compound	system	functional	Bader charge of Si (ground state) [e]	change in the Bader charge of Si (from the perfect crystal) [e]
β-silicon nitride	complex formed by an oxygen substitutional on nitrogen and a silicon vacancy (ON–VSi), charge -3, on the N site with 3 Si at 1.73 Å, atom: Si with 1 O at 1.63 Å and 3 N at 1.72 to 1.75 Å, 1.6 Å from the defect	DFT-r2SCAN	3.12	0.04